DFT (r2SCAN) predicts that CuLa2Pd2 (Immm) has a density of electronic states g(E) within roughly 0.4 eV on either side of the Fermi level of 0.714 states/eV per atom.

hybrid DFT (HSE06) predicts that Cd_In in Ag3In (C2/m) (site fraction 1/8) has a density of electronic states g(E) within roughly 0.4 eV on either side of the Fermi level of 0.269 states/eV per atom.

DFT (r2SCAN) gives NZr3 (R-3c) a lattice constant a of 5.671 angstrom and a c of 15.73 angstrom.

DFT-LDA gives the (100) surface of ScRu4Sn6 (I-42m) (10.2 Å film) (remark: doubtful: it includes the strain energy of another functional's geometry) an E_surf of 1.83 J/m2.